With PBEsol, we obtain for Fe2 Mn1 (C2/m) (-1.2% uniaxial strain along [001]) a lattice parameter a of 7.733 Å, a b of 3.478 Å, a cell length c of 2.432 Å, a crystal density of 8.851 g/cc, a mean nearest-neighbour (NN) spacing of 2.421 Å and a shortest Mn nearest-neighbour distance of 2.432 Å.